Computed values

RPBE + Boltzmann transport predicts that fcc Ca (Fm-3m) has a phonon-limited resistivity at 295 K of 6.57 μΩ cm, a phonon-limited resistivity at 373 K of 8.37 μΩ cm and a phonon-limited resistivity at 673 K of 14.8 μΩ cm.
RPBE//r²SCAN+rVV10 gives the reaction 1/2 Br2(g) → Br(surface) on bare Au(100) following bromine adsorption, 8.9 × 10¹⁴ cm⁻² Br added (cell area 1.34 nm²) (remark: r2SCAN+rVV10 missed its lab check; a rebuilt layer, which a real surface needn't reach) a mean reaction energy (from zero up to this coverage) of -0.46 eV and a mean reaction energy (from 5.9 per nm² up to this coverage) of -0.03 eV.
PW6B95-D3(BJ)//ωB97X-D3(BJ) gives the silyl-transfer reaction TiCl4 + Si2H6 → Ti(SiH3)Cl3 + SiH3Cl in the gas phase (remark: not checked against measurements) a reaction enthalpy at 298 K of 67.2 kJ/mol.
r²SCAN+rVV10//rev-vdW-DF2 predicts that CH2CHC(O)CHCHCHC on Rh(111) (remark: the same calculation in rev-vdW-DF2 missed its lab check; the slab's lower magnetic state isn't used) has a formation energy (against CH4(g), H2O(g) and H2(g)) of 6.80 eV.
DFT (PBEsol) gives Fe (Im-3m) (in shear on (112) along [-1-11], other stresses relaxed) a volume change (at 1.4% shear strain) of 0.0 %, a volume change (at 3.5% shear strain) of 0.0 %, a volume change (at 7% shear strain) of 0.2 %, a volume change (at 10.5% shear strain) of 0.5 %, a volume change (at 14% shear strain) of 0.9 % and a volume change (at 17.5% shear strain) of 1.3 %.
PBEsol on r²SCAN+rVV10 geometries predicts that an M-phase (P21/c) ZrO2 (100) film with 6 layers of metal ions and vacuum on both sides (NH3 coverage of 1 per 28 Å² on each side) (remark: not checked against measurements) has a surface energy (mean of both faces, relative to the crystal and free NH3 at 0 K) of 0.8 J/m2, an energy relative to the bulk monoclinic (P21/c) phase and free NH3 at 0 K of 219.5 meV per cation and an energy change from the bare film (per NH3 taken up, negative if favorable) of -1.443 eV.
ωB97X-D3(BJ) predicts that gaseous BaMe⁻ (singlet, anion of: methylbarium) has a Hirshfeld charge on the Ba atom of -0.44 e and a Hirshfeld charge on the methyl ligand of -0.56 e.
r²SCAN+rVV10 gives Hf0.5Zr0.5O2 with the tetragonal P42/nmc structure (relaxed lattice parameters and positions (zero stress), one Hf16Zr16O64 SQS, no configurational averaging) (remark: this method missed its lab check; functionals disagree widely) a mean static permittivity (at fixed strain) of 60.2, a lowest principal static permittivity (at fixed strain) of 17.6, a middle principal static permittivity (at fixed strain) of 81.0 and a highest principal static permittivity (at fixed strain) of 81.8.
harmonic transition-state theory on rev-vdW-DF2 predicts that the reaction HI* + O* → OH* + I* on Ru/Si-terminated CsCl-type RuSi(110) (remark: this method missed its lab check on barriers; no saddle was found on the path) has a log10 of the forward rate constant in s⁻¹ (200 °C, per site at unit coverages) of 13.0, a log10 of the forward rate constant in s⁻¹ (300 °C, per site at unit coverages) of 13.1, a log10 of the forward rate constant in s⁻¹ (400 °C, per site at unit coverages) of 13.1 and a log10 of the backward rate constant in s⁻¹ (300 °C, per site at unit coverages) of 3.1.
ωB97M-V//ωB97X-D3(BJ) predicts that dissociative electron attachment to gas-phase SeCl2 yielding SeCl⁻ + Cl (remark: not checked against measurements) has a thermochemical threshold energy at 0 K of 0.06 eV.
DFT (PBEsol) predicts that wurtzite AlN containing 33.3 at.% gallium relative to total cations (no applied stress, one quasirandom Al32Ga16N48 supercell, single-domain homogeneous reversal by way of the h-BN-type structure) has a spontaneous polarization (half the charge switched along c) of 134.8 μC/cm².
DFT (r2SCAN) gives an O atom (bonded to 3 In and 1 Ga; 3.94 Å from the defect) at an O vacancy (charge +2; the missing O was bonded to 2 In and 1 Ga; nearest metals In at 2.1 Å, In at 2.7 Å, Ga at 3.0 Å, Ga at 3.1 Å and Ga at 3.2 Å) in amorphous In-Ga oxide (In:Ga = 1:1) (remark: not checked against measurements; a learned potential made the glass; includes a lasting rearrangement of the glass; without the cell's charged background, about 0.2 eV higher per unit of positive charge; with the core hole its sign may differ) an initial-state O 1s binding-energy shift (relative to its element's mean in the defect-free film) of 0.09 eV and an initial-state O 1s binding-energy shift (relative to the same atom without the defect) of -0.18 eV.
r²SCAN+rVV10 predicts that the etch step (*O)(*Si)(*SiH)SiF + HF(g) + H2O(g) → (*O)(*SiH)SiF2 + *SiH + H2O(g) (HF breaking the Si-Si back bond, with H2O as the proton's relay; O inserted in one of its back bonds) on Si(100)-(2×1), with one H on each dimer atom (1.18 nm² cell) (remark: the saddle covers only a later part of the step; so low a frequency is only rough) has a lower bound on the transition state's imaginary frequency of 70 cm-1.
RPBE on r²SCAN geometries predicts that Zr on Ti's site at the I2 stacking fault on (0001) in Ti (#194) (remark: not checked against measurements) has a segregation energy (on the site nearest the fault plane, negative if bound) of -0.076 eV.
transition-state theory on rev-vdW-DF2//r²SCAN+rVV10 predicts that the reaction Ru(tmm)(CO)3 → Ru(tmm)(CO)2* + CO* (Ru(tmm)(CO)3 = tricarbonyl(trimethylenemethane)ruthenium) at a full inhibitor layer of methanethiol (bound by MeSH → CH3S* + ½ H2; 6.2 per nm²), less one molecule per cell, on clean TiN(100) surface (at a gas pressure of 10 Pa, in a 1.78 nm² simulation cell) (remark: not checked against measurements; an unconfirmed saddle; other bonds change too; with estimated vibrations) has a log10 of the rate constant of the reaction from the adsorbed state in s⁻¹ (250 °C) of -11.4.
harmonic transition-state theory on RPBE//rev-vdW-DF2 gives the surface reaction Ta(CH3)3Cl(ads) + Al(CH3)2Cl2(ads) → Ta(CH3)4Cl(ads) + Al(CH3)Cl2(ads) on Al-terminated Al3Ta(110) (remark: the saddle is only one stage's, and another may be higher; DFT didn't follow the whole path) a log10 of the forward rate constant in s⁻¹ (200 °C, per site at unit coverages) of -12.4, a log10 of the forward rate constant in s⁻¹ (300 °C, per site at unit coverages) of -8.3, a log10 of the forward rate constant in s⁻¹ (400 °C, per site at unit coverages) of -5.4 and a log10 of the backward rate constant in s⁻¹ (300 °C, per site at unit coverages) of 1.9.
DFT (r2SCAN) predicts that Si substituting for Al at the coincidence interface of NiAl(110) with bcc Ta(110) (most stable site, solute coverage 1 per 0.70 nm², surface-cell ratio 2:3, rotation angle 0°, Ta strain 0.1% and 0.1%) (remark: an idealized interface, with no sites tried inside the Ta) has a shortest Si-Ni distance from the solute of 2.35 Å, a shortest Si-Ta distance from the solute of 2.70 Å, a shortest Si-Al distance from the solute of 2.88 Å, a Bader charge of the Si solute of -0.14 e and a Voronoi volume of the Si solute of 12.2 Å³.
optB88-vdW//rev-vdW-DF2 gives the bond scission of adsorbed Ru(PF3)4 that gives Ru(PF3)3* and PF3* on the Al-terminated (100) surface of RuAl (remark: the same calculation in rev-vdW-DF2 missed its lab check) an activation barrier from the adsorbed reactant of 1.03 eV.
optB88-vdW//rev-vdW-DF2 gives NH2NH on F/Ir(111) at an F precoverage of 13.6 atoms/nm² (A = 1.03 nm²) (remark: the same calculation in rev-vdW-DF2 missed its lab check on clean surfaces) a formation energy (against NH3(g) and H2(g)) of -1.01 eV and a change in adsorption energy from the clean surface (positive if weaker) of -1.42 eV.
PBEsol ΔSCF on r²SCAN+rVV10 geometries predicts that an N atom (bonded to 2 C and Sn; one of 3 alike) of gaseous (tert-butyl)tris(dimethylamido)tin (Sn(tBu)(NMe2)3) (isolated molecule) has a core-level N 1s binding energy (from the vacuum level, calibrated to one measured line) of 403.36 eV and a core-level N 1s binding-energy shift (relative to N bonded to 3 H in gaseous NH3) of -2.16 eV.
r²SCAN-D4/SMD//B3LYP-D4 with 12 explicit outer waters gives the aqueous equilibrium [Co(NH3)(H2O)5]²⁺ ⇌ [Co(NH3)(OH)(H2O)4]⁺ + H⁺ (remark: the same calculation in ωB97M-V/SMD missed its lab check; the method's mean absolute error on like measurements is 2.6 log units; a structure keeps a stray imaginary mode) a pKa at 25 °C of 6.1.
HSE06-D3(BJ)//r²SCAN+rVV10 predicts that the reaction O-H* + Ru(tmm)(CO)3 → O-Ru(CO)3(tmm·H)* (Ru(tmm)(CO)3 = tricarbonyl(trimethylenemethane)ruthenium) at a full inhibitor layer of methanesulfonic acid (bound by MeSO3H + OH* → CH3SO3* + H2O; 0.7 per nm²) on methyl-terminated amorphous SiO2 with residual OH (2.8 Si-CH3 and 1.4 OH per nm²), a model of SiOCH (supercell area of 1.45 nm²) (remark: not checked against measurements; one patch of a glass that a learned potential made; the slab may have a lower form) has a transition-state energy (relative to the separated reactants) of 2.06 eV, an activation barrier (from the adsorbed state) of 2.63 eV, a shift of the transition-state energy by the inhibitor (inhibited less uninhibited surface, each at its best site) of 1.62 eV and a reaction energy (from the separated reactants to the adsorbed products) of 1.00 eV.
r²SCAN+rVV10 gives the ligand transfer F* + SiCl4 → Cl* + SiFCl3, which hands Cl to a top Sn atom (originally bonded to 6 F) on SnF4(001) (1.65 nm² cell) a Cl-Sn distance at the transition state (a bond that the reaction forms) of 2.51 Å, a Si-F distance at the transition state (a bond that the reaction forms) of 1.91 Å, a Si-Cl distance at the transition state (a bond that the reaction breaks) of 2.27 Å, a F-Sn distance at the transition state (a bond that the reaction breaks) of 2.08 Å and a lower bound on the transition state's imaginary frequency of 66 cm-1.
PBEsol (partly with r²SCAN force constants) + T-matrix and Boltzmann transport gives the Cd_Ga defect in GaAs (1×10²⁰ cm⁻³ of defects in the -1 charge state, neglecting phonon-carrier scattering) (remark: the same calculation in r2SCAN missed its lab check on dopants that give free carriers) a lattice thermal conductivity at 300 K (with only the defect's mass change) of 31.3 W/(m K).
r²SCAN with a full core hole predicts that the O atom (of those within 4 Å) whose 1s level changes most at an O vacancy (charge +2) in amorphous indium gallium zinc oxide with an atomic ratio of In:Ga:Zn = 5:1:3 (remark: such values missed their lab check; a learned potential made the glass; some sites aren't minima in HSE06; some sites include a lasting rearrangement of the glass) has an onset of the O K-edge absorption (where the cross-section reaches 0.25 Mb, with 1 eV broadening, calibrated to ZnO's measured peak, mean over 16 sites) of 531.55 eV, an onset of the O K-edge absorption (where the cross-section reaches 0.25 Mb, with 1 eV broadening, calibrated to ZnO's measured peak, lowest of 16 sites) of 530.99 eV, an onset of the O K-edge absorption (where the cross-section reaches 0.25 Mb, with 1 eV broadening, calibrated to ZnO's measured peak, highest of 16 sites) of 532.24 eV, a scatter (1σ) of the onset of the O K-edge absorption (over 16 sites) of 0.40 eV, an onset of the O K-edge absorption (where the cross-section reaches 0.25 Mb, with 1 eV broadening, calibrated to ZnO's measured peak, mean over the 3 sites where it's bonded to 2 In and 2 Zn) of 531.08 eV and an onset of the O K-edge absorption (where the cross-section reaches 0.25 Mb, with 1 eV broadening, calibrated to ZnO's measured peak, mean over the 4 sites where it's bonded to 3 In and 1 Zn) of 531.62 eV.
a collision-limit estimate on PBE0-D3(BJ) predicts that the gas-phase reaction GePhCl3 → GeCl3 + Ph (remark: not checked against measurements) has a log10 of an upper bound on the high-pressure rate constant in s⁻¹ (200 °C) of -19.4, a log10 of an upper bound on the high-pressure rate constant in s⁻¹ (300 °C) of -12.6 and a log10 of an upper bound on the high-pressure rate constant in s⁻¹ (400 °C) of -7.8.
RPBE//rev-vdW-DF2 gives conversion of one Ru(PF3)5(g) with 15 CH3CH(CH3)OH(g) to Ru(s), releasing 15 CH3C(CH3)O(g), 5 PH3(g) and 15 HF(g) (remark: this method missed its lab check, putting depositions too far uphill) an electronic reaction energy of 15.50 eV, a reaction free energy with each gas at 1 bar (200 °C) of -2.08 eV, a reaction free energy with each gas at 1 bar (300 °C) of -5.16 eV and a reaction free energy with each gas at 1 bar (400 °C) of -8.26 eV.
DFT (r2SCAN) gives the H_i defect in sinoite (Si2N2O) (charge -1, C1 symmetry, atom: the defect's H, with 1 Si as neighbours) a single-atom (Einstein) wavenumber (stiffest axis, with all other atoms held) of 1965 cm-1, a single-atom (Einstein) wavenumber (middle axis, with all other atoms held) of 1226 cm-1 and a single-atom (Einstein) wavenumber (softest axis, with all other atoms held) of 988 cm-1.
r²SCAN+rVV10 predicts that one Zr atom on free-standing pristine monolayer h-BN (remark: this method missed its lab check) has a binding energy (at its deepest site, against the free atom, positive if bound) of 1.01 eV, an energy relative to the free atom (at the transition state for passing through) of 4.41 eV, an energy relative to bulk Zr (at its deepest site) of 4.94 eV and an energy relative to bulk Zr (at the transition state for passing through) of 10.37 eV.
DFT (r2SCAN) predicts that amorphous In2O3 with one O atom replaced by F (+1 charge state, F as fluoride coordinated to three In atoms at 2.19, 2.27 and 2.46 Å) (remark: a learned potential made the glass) has a highest harmonic wavenumber of the defect's atoms, with the host held of 327 cm-1 and a Bader charge of that F of -0.81 e.
B2GP-PLYP-D3(BJ)//ωB97X-D3(BJ) predicts that dissociative electron attachment to gas-phase GeH3(SH) producing GeH3⁻ and SH (remark: not checked against measurements) has a thermochemical threshold energy at 0 K of 1.75 eV.
CCSD(T)//ωB97X-D3(BJ) predicts that the gas-phase ion-pair formation e⁻ + SiHMeCl2 → SiMeCl2⁺ + H⁻ + e⁻ (remark: not checked against measurements) has a thermochemical threshold energy at 0 K of 10.49 eV.